Calculated properties

crystal	system	theory	remark	forward barrier from the adsorbed state [eV]	ΔE‡ measured from the separated reactants [eV]	backward activation energy E_a,b (adsorbed products as reference) [eV]	ΔE_overall (maximum of later-state minus earlier-state energy, incl. desorption) [eV]
Cl/α-cristobalite SiO2(101) at a coverage of 4.9 nm⁻²	etch step (*O)SiCl3 + Cl2(g) → *OCl + SiCl4(g) (Cl2 breaking the last Si-O back bond; once the site has reacted with 2 HCl), A_cell = 1.63 nm²	rev-vdW-DF2//r2SCAN+rVV10	r2SCAN+rVV10 missed its lab check on barriers; a lower path may exist	2.45	2.18	1.20	2.45